formula, space group, case, method, result
W₂MoVTe₈, "P3m1, no. 156", "ε_biax = +1.5% in the (0001) plane, all other strains zero", r2SCAN+rVV10, "largest spin moment on one atom 1.262 μB; energy relative to the unstrained cell 5.282 meV/atom; mean in-plane stress, positive in tension 2.152 GPa"
LuInO₃, "R3c, no. 161", -, r2SCAN, volume 13.2 Å³/atom